At the PBEsol level, α-lanthanum carbide shows a ρ_0λ within the basal plane of 14.13 10⁻¹⁶ Ω m² and a ρ_0λ along c of 9.428 10⁻¹⁶ Ω m².
At the r2SCAN level, tetragonal Ti2HfCN2 [I4/mmm] shows a ρ_0λ within the basal plane of 8.784 10⁻¹⁶ Ω m², a ρ_0λ along c of 7.984 10⁻¹⁶ Ω m², a Poisson's ratio from the Hill-averaged bulk and shear moduli of 0.205, a polycrystalline longitudinal sound velocity of 8.048 km s⁻¹, a transverse acoustic velocity v_T in polycrystalline form of 4.902 km s⁻¹ and an elastic-constant Debye temperature T_D of 734.9 K.
According to PBEsol, B2 RhAl [Pm-3m] (-1.5% uniaxial strain along [111]) has a ρ_0λ within the basal plane of 16.86 10⁻¹⁶ Ω m², a ρ_0λ along c of 17.30 10⁻¹⁶ Ω m², a strain energy of 3.035 meV per atom and a uniaxial tensile stress (negative in compression) of -4.951 GPa.
At the PBEsol level, tetragonal IrPtSi2 [P4/mmm] shows a ρ_0λ within the basal plane of 7.804 10⁻¹⁶ Ω m² and a ρ_0λ along c of 5.131 10⁻¹⁶ Ω m².
According to PBEsol, Ba [Im-3m] (-1.2% uniaxial strain along [111]) has a ρ_0λ within the basal plane of 22.36 10⁻¹⁶ Ω m², a ρ_0λ along c of 22.28 10⁻¹⁶ Ω m², a strain energy of 0.662 meV per atom and a uniaxial tensile stress (negative in compression) of -0.301 GPa.
According to PBEsol, tetragonal MgAu [P4/nmm] (with the lattice vectors of TiAu) has a ρ_0λ within the basal plane of 8.473 10⁻¹⁶ Ω m² and a ρ_0λ along c of 10.38 10⁻¹⁶ Ω m².
At the r²SCAN+rVV10 level, SrSnGe [P-6m2] shows a ρ_0λ within the basal plane of 14.47 10⁻¹⁶ Ω m² and a ρ_0λ along c of 27.58 10⁻¹⁶ Ω m².
At the r2SCAN level, tetragonal diplatinum silicide [I4/mmm] ((001) in-plane biaxial strain of -3%) shows a ρ_0λ within the basal plane of 13.22 10⁻¹⁶ Ω m², a ρ_0λ along c of 6.514 10⁻¹⁶ Ω m², a strain energy of 34.93 meV per atom and a mean in-plane stress σ_∥ (positive = tensile) of -12.20 GPa.